Simulation summary

## bare (111) face of copper, reaction C2H5S* → C2H5* + S* at a full inhibitor layer of diethyl disulfide (bound by Et2S2 → 2 C2H5S*; 2.7 per nm²), surface cell area 1.48 nm²
transition-state theory on rev-vdW-DF2//r2SCAN+rVV10 results
remark: r2SCAN+rVV10 missed its lab check on layers' densities and losses; with estimated vibrations
Arrhenius activation energy of the forward reaction at 250 °C: 1.11 eV
log10 of the first-order rate constant of the forward reaction in s⁻¹ at 250 °C: 2.4
log10(r_fwd / s⁻¹) per site at 250 °C, reverse reaction neglected: 2.4

## bare (0001) face of ruthenium, reaction C8H20NSi* → CH2* + C7H18NSi* at a full inhibitor layer of (tert-butyl)(dimethylamino)dimethylsilane (bound by SiMe2(tBu)(NMe2) → SiC8H20N* + ½ H2; 1.9 per nm²), surface cell area 1.57 nm²
transition-state theory on r2SCAN+rVV10 results
remark: this method missed its lab check on layers' densities and losses; other bonds change too; with estimated vibrations
Arrhenius activation energy of the forward reaction at 250 °C: 0.50 eV
log10 of the forward pre-exponential factor (in s⁻¹) at 250 °C: 13.0
log10 of the first-order rate constant of the forward reaction in s⁻¹ at 250 °C: 8.2
log10(r_fwd / s⁻¹) per site at 250 °C, reverse reaction neglected: 8.2

## amorphous HfO₂ with 6.7 OH per 100 Å² of surface, reaction C4H11O3Si* + H* → Si(nBu)(OH)3 at a full inhibitor layer of butyltrihydroxysilane (bound by Si(nBu)(OH)3 + OH* → SiC4H11O3* + H2O; 4.2 per nm²), surface cell area 1.19 nm²
transition-state theory on ωB97M-V//r2SCAN+rVV10 results
remark: r2SCAN+rVV10 missed its lab check on layers' densities and losses; one patch of a glass that a learned potential made; the reference surface relaxed to a lower form
Arrhenius activation energy of the forward reaction at 250 °C: 0.85 eV
log10 of the first-order rate constant of the forward reaction in s⁻¹ at 250 °C: 5.0
log10 kr (reverse reaction, kr in s⁻¹) at 250 °C: 8.0
Arrhenius activation energy for desorption of the gaseous product at 250 °C: 2.29 eV
250 °C desorption rate constant of the gaseous product, as log10(k/s⁻¹): -0.6

## pristine TiN(100), reaction 2 PC6H6O3* → PC6H6O2* + PC6H5O3* + HO* at a full inhibitor layer of phenylphosphonic acid (bound by PhPO3H2 → PC6H6O3* + ½ H2; 4.5 per nm²), surface cell area 1.78 nm²
transition-state theory on r2SCAN+rVV10 results
remark: this method missed its lab check on layers' densities and losses; a higher saddle may lie on the way; other bonds change too; with estimated vibrations
Arrhenius activation energy of the forward reaction at 250 °C: 2.04 eV
log10 of the forward pre-exponential factor (in s⁻¹) at 250 °C: 14.3
log10 of the first-order rate constant of the forward reaction in s⁻¹ at 250 °C: -5.3
log10(r_fwd / s⁻¹) per site at 250 °C, reverse reaction neglected: -5.3

## bare (110) face of molybdenum, reaction C5H15N2Si* → CH3* + C4H12N2Si* at a full inhibitor layer of tris(dimethylamino)(methyl)silane (bound by SiMe(NMe2)3 → SiC5H15N2* + C2H6N*; 1.3 per nm²), surface cell area 1.54 nm²
transition-state theory on r2SCAN+rVV10 results
remark: this method missed its lab check on layers' densities and losses; a higher saddle may lie on the way; with estimated vibrations
Arrhenius activation energy of the forward reaction at 250 °C: 0.80 eV
log10 of the forward pre-exponential factor (in s⁻¹) at 250 °C: 12.6
log10 of the first-order rate constant of the forward reaction in s⁻¹ at 250 °C: 4.9
log10(r_fwd / s⁻¹) per site at 250 °C, reverse reaction neglected: 4.9

## bare (110) face of tungsten, reaction C8H20NSi* → CH2* + C7H18NSi* at a full inhibitor layer of butyl(dimethylamino)dimethylsilane (bound by SiMe2(nBu)(NMe2) → SiC8H20N* + ½ H2; 2.0 per nm²), surface cell area 1.48 nm²
transition-state theory on rev-vdW-DF2//r2SCAN+rVV10 results
remark: r2SCAN+rVV10 missed its lab check on layers' densities and losses; with estimated vibrations
Arrhenius activation energy of the forward reaction at 250 °C: 0.14 eV
log10 of the first-order rate constant of the forward reaction in s⁻¹ at 250 °C: 11.5
log10(r_fwd / s⁻¹) per site at 250 °C, reverse reaction neglected: 11.4

## bare (111) face of iridium, reaction C4H9S* → C4H9* + S* at a full inhibitor layer of butanethiol (bound by BuSH → C4H9S* + ½ H2; 5.7 per nm²), surface cell area 1.59 nm²
transition-state theory on r2SCAN+rVV10 results
remark: this method missed its lab check on layers' densities and losses; with estimated vibrations
Arrhenius activation energy of the forward reaction at 250 °C: 0.64 eV
log10 of the forward pre-exponential factor (in s⁻¹) at 250 °C: 13.2
log10 of the first-order rate constant of the forward reaction in s⁻¹ at 250 °C: 7.0
log10(r_fwd / s⁻¹) per site at 250 °C, reverse reaction neglected: 7.0

## hexagonal-phase La₂O₃(0001) hydroxylated to 10.0 OH groups/nm², reaction C4H9S* + H* → BuSH at a full inhibitor layer of butanethiol (bound by BuSH + OH* → C4H9S* + H2O; 5.8 per nm²), surface cell area 1.20 nm²
transition-state theory on r2SCAN+rVV10 results
remark: this method missed its lab check on layers' densities and losses; the slab has a lower form; the surface has many forms, and lower ones may exist
Arrhenius activation energy of the forward reaction at 250 °C: 0.68 eV
log10 of the forward pre-exponential factor (in s⁻¹) at 250 °C: 12.9
log10 of the first-order rate constant of the forward reaction in s⁻¹ at 250 °C: 6.3
log10 kr (reverse reaction, kr in s⁻¹) at 250 °C: 11.9
Arrhenius activation energy for desorption of the gaseous product at 250 °C: 0.77 eV
lg(A/s⁻¹), desorption of the gaseous product, T = 250 °C: 17.9